DFT results

formula & space group & system & functional & result \\
\hline
BaSrRhO₃ & C2/m & S_O (site 2 of 3), 1 in 18 & DFT-r2SCAN & unit-cell parameter a 13.91 angstrom; unit-cell edge length b 3.880 angstrom; c lattice constant 7.676 angstrom; mean distance between the dopant and the closest atom 2.314 angstrom; change in cell volume per atom 3.144 % \\
LaHS₂(100) surface & P2₁/m & 15.6 Å film & BLYP & IP 5.42 eV \\